Calculated properties

CuNi$_{2}$IrO$_{6}$ [R3] by r2SCAN+U => average phonon frequency 353 cm^-1, Debye temperature from the mean phonon frequency 678 K, largest phonon band gap 16 cm^-1, zero-point energy (ZPE) 65.7 meV per atom, c$_{v}$ at 298 K 0.411 J/g·K
ZrMoO4 [C2/m] by r2SCAN+U => centroid of the Zr-projected phonon DOS 207 cm^-1, centroid of the Mo-projected phonon DOS 238 cm^-1, centroid of the O-projected phonon DOS 431 cm^-1
Sc3C4 [P4/mnc] by r2SCAN meta-GGA => centroid of the Sc-projected phonon DOS 249 cm^-1, centroid of the C-projected phonon DOS 587 cm^-1
CaBiO$_{2}$Cl [P2$_{1}$/m] by r2SCAN meta-GGA => centroid of the Ca-projected phonon DOS 210 cm^-1, centroid of the Bi-projected phonon DOS 114 cm^-1, centroid of the O-projected phonon DOS 398 cm^-1, centroid of the Cl-projected phonon DOS 129 cm^-1